First-principles data

Formula; System; Theory; Remark; Log10 of the reaction probability per collision (250 °C)
clean TiN (100) facet; "reaction [C7H6O]* + Mo(CO)6 → [C7H6O]Mo(CO)5* + CO at a full inhibitor layer of benzaldehyde (bound by benzaldehyde → benzaldehyde*; 2.2 per nm²), 1.78 nm² slab cell, gas phase at 10 Pa"; transition-state theory on r2SCAN+rVV10; "not checked against measurements; a higher saddle may lie on the way; no saddle was found; the products lie above the transition state; with estimated vibrations"; -8.2